Calculated properties

When a (110)-oriented surface of tetragonal VNi₂Zn [P4/mmm] (3.6-Å-thick slab) is calculated with mBEEF, the density of states N(E) averaged over approximately EF ± 0.2 eV is 1.014 states/eV per atom.
We ran PBEsol+D3 on a (110)-oriented surface of tetragonal BaCa₂Mg [P4/mmm] (11.1-Å-thick slab) and found that its density of states N(E) averaged over approximately EF ± 0.2 eV is 1.436 states/eV per atom.